Calculations on BiAuO2 [C2/c] with r2SCAN with the gap of HSE06, with independent particles yield a film extinction coefficient at 248 nm of 1.16 and a film n at 248 nm of 2.84.